DFT results

crystal & symmetry & case & method & remark & result \\
\hline
tetragonal Ti$_2$W$_2$RuCu$_3$ & I4mm & - & PBE & - & DOS near E$_F$ (about ±0.2 eV) 0.796 states/eV per atom \\
tetragonal TiNb$_3$CN$_3$ & P4/mmm & +1% isotropic strain within the (001) plane & r²SCAN & doubtful: the k-mesh, or the interpolation on it, may be too coarse & DOS near E$_F$ (about ±0.2 eV) 0.492 states/eV per atom \\
tetragonal Ag$_6$O$_2$ClI & P4/mmm & - & r²SCAN & doubtful & DOS near E$_F$ (about ±0.2 eV) 0.045 states/eV per atom \\
TaSiC2 & P3m1 & +2.25% shear strain between [11-20] and [1-100] & rSCAN & - & DOS near E$_F$ (about ±0.2 eV) 0.453 states/eV per atom; ⟨v$_F$⟩ 3.391 10⁵ m/s \\
monoclinic TaNb$_3$C$_2$N$_2$ & C2/m & +4.5% isotropic strain within the (100) plane & PBE & - & DOS near E$_F$ (about ±0.2 eV) 0.405 states/eV per atom; E$_{strained}$ − E$_{unstrained}$ 67.69 meV atom⁻¹; average in-plane stress (tensile positive) 21.01 GPa \\
tetragonal SnNiPF & P4/mmm & - & TPSS & - & DOS near E$_F$ (about ±0.2 eV) 1.023 states/eV per atom; ⟨v$_F$⟩ 2.336 10⁵ m/s; degree of spin polarisation around E$_F$ -80.74 %; largest local magnetic moment (spin contribution) 0.770 μB \\
Co2SSb2O & Pm & - & PBEsol & doubtful & DOS near E$_F$ (about ±0.2 eV) 0.243 states/eV per atom \\
hexagonal LaY & P6$_3$/mmc & under 4 GPa pressure & SCAN & - & DOS near E$_F$ (about ±0.2 eV) 1.101 states/eV per atom \\
trigonal AlBNSb & P3m1 & in the unit cell of AlBNAs & rev-vdW-DF2 & - & DOS near E$_F$ (about ±0.2 eV) 0.297 states/eV per atom \\
Ga4P & P-43m & - & r2SCAN+rVV10 & - & DOS near E$_F$ (about ±0.2 eV) 0.342 states/eV per atom \\
NbWTe4 & - & sheet, +1.5% uniaxial strain in its plane, at right angles to a shortest lattice vector & PBEsol & - & DOS near E$_F$ (about ±0.2 eV) 0.687 states/eV per atom; E$_{strained}$ − E$_{unstrained}$ 1.760 meV atom⁻¹; uniaxial stress (tension positive) 1.113 N/m \\
TiVW2 & P2/m & - & PBEsol & - & DOS near E$_F$ (about ±0.2 eV) 1.235 states/eV per atom \\
cubic VN & F$\bar{4}$3m & - & PBE & - & DOS near E$_F$ (about ±0.2 eV) 1.067 states/eV per atom; ⟨v$_F$⟩ 2.292 10⁵ m/s; energy difference ΔE vs. the rock salt (B1) structure 144.2 meV atom⁻¹ \\
rhombohedral SnSiGe$_2$ & R3m & +2% equibiaxial strain in (10$\bar{1}$0), other strain components zero & PW91 & - & DOS near E$_F$ (about ±0.2 eV) 0.047 states/eV per atom \\
cubic WCo$_2$Si & Fm$\bar{3}$m & - & vdW-DF-cx & - & DOS near E$_F$ (about ±0.2 eV) 1.400 states/eV per atom; ⟨v$_F$⟩ 2.031 10⁵ m/s; degree of spin polarisation around E$_F$ -42.32 %; largest local magnetic moment (spin contribution) 0.340 μB \\
orthorhombic FeCoNi$_2$ & Pmma & +1.6% equibiaxial strain in (001), other strain components zero & PBEsol & - & DOS near E$_F$ (about ±0.2 eV) 0.745 states/eV per atom; degree of spin polarisation around E$_F$ -55.66 %; largest local magnetic moment (spin contribution) 2.725 μB; average in-plane stress (tensile positive) 7.968 GPa \\
Ti3Ag & Pm-3m & +2% biaxial strain in the (001) plane, other dimensions held & r²SCAN & - & DOS near E$_F$ (about ±0.2 eV) 1.701 states/eV per atom; ⟨v$_F$⟩ 1.552 10⁵ m/s; largest local magnetic moment (spin contribution) 0.002 μB \\
trigonal Mn$_2$FeO$_3$ & P$\bar{3}$m1 & - & PBEsol & - & DOS near E$_F$ (about ±0.2 eV) 0.672 states/eV per atom; degree of spin polarisation around E$_F$ 7.38 %; largest local magnetic moment (spin contribution) 4.121 μB \\
TaNbC2 & P-6m2 & -1.2% biaxial strain in the (11-20) plane & PBE & - & DOS near E$_F$ (about ±0.2 eV) 0.822 states/eV per atom; ⟨v$_F$⟩ 3.323 10⁵ m/s; E$_{strained}$ − E$_{unstrained}$ 7.008 meV atom⁻¹; average in-plane stress (tensile positive) -8.077 GPa \\
cubic LaCoO3 & Pm-3m & at 10 GPa & LDA & doubtful: the result may owe much to the strain of another method's geometry & DOS near E$_F$ (about ±0.2 eV) 0.835 states/eV per atom; degree of spin polarisation around E$_F$ -71.72 %; largest local magnetic moment (spin contribution) 0.786 μB \\
tetragonal BaSrTiRuO$_6$ & P4mm & -2.25% isotropic strain within the (110) plane & LDA & - & DOS near E$_F$ (about ±0.2 eV) 0.396 states/eV per atom \\
rhombohedral NiAl$_3$ & R$\bar{3}$m & - & PBEsol & - & DOS near E$_F$ (about ±0.2 eV) 0.313 states/eV per atom; ⟨v$_F$⟩ 6.882 10⁵ m/s; direction-averaged Drude plasma frequency 6.376 eV; bare in-plane plasma frequency ω$_p$,ab 6.549 eV; intraband plasma frequency ω$_p$ (E ∥ c) 6.017 eV; directionally averaged resistivity–mean free path product 11.32 10⁻¹⁶ Ω m² \\
rhombohedral VAlO$_3$ & R32 & - & revPBE & - & DOS near E$_F$ (about ±0.2 eV) 0.505 states/eV per atom; degree of spin polarisation around E$_F$ 100 %; largest local magnetic moment (spin contribution) 1.818 μB \\
L10 PtPd & - & - & rVV10 & - & DOS near E$_F$ (about ±0.2 eV) 1.981 states/eV per atom \\